First-principles data

TlSbTe2 (R-3m) by r2SCAN+rVV10 -> bulk modulus 36 GPa
Hf3TeSe2S3 (Cm) by HSE06 -> calculated Eg^dir 1.86 eV
NaCaV2Se4 (P2/m) by r2SCAN+rVV10 -> theoretical density 4.73 g cm⁻³, E_hull (compound itself excluded from the hull) 33 meV per atom, atomization energy per atom 4.39 eV/atom, density of states at the Fermi level 0.31 per eV per atom
Mg4CoO5 (I4/m), pair: Co Mg by a learned potential -> minimum MLIP antisite pair formation energy (cells relaxed with the MLIP, not with DFT) 0.00 eV, machine-learned potential energy difference, lowest competing ordering minus the given structure, in cells relaxed by that potential and not by DFT (smallest cells, or any size if clearly below that structure) 0.0 meV per atom
BaLaF5 (I41md) by r2SCAN -> net magnetization 0.0 Bohr magnetons per atom
orthorhombic Co2P by r2SCAN -> maximum local magnetic moment 1.23 Bohr magnetons, volume magnetization μ0M 0.00 T, magnitude of the spin polarisation of the Fermi-level density of states 0.0 %
CsCuF4 (P-62m) by r2SCAN -> calculated band gap 1.4 eV
CsNa4Li (I4/mcm) by r2SCAN -> cell volume per atom 50 Å³/atom
Li4BaTe3 (Cmcm) by HSE06 -> calculated band gap 2.8 eV
TlCdICl2 (C2/c) by HSE06 -> calculated Eg^dir 2.82 eV
BSF (R3m) by HSE06 -> calculated band gap 5.0 eV
TaBr2F2 (Pc) by a test of r2SCAN+rVV10's magnetic order (no splitting calculated) -> HSE06 mean altermagnetic band splitting 0.000 eV
TaI2Br3 (C2/m) by r2SCAN+rVV10 -> bulk modulus 12 GPa
NaPdF3 (Pnma) by HSE06 -> cell volume per atom 13 Å³/atom
cubic K2TeCl6 (Fm-3m) by r2SCAN -> formation enthalpy -1.4 eV/atom
BaSrTiReO6 (P4/nmm) by r2SCAN -> formation enthalpy -2.9 eV/atom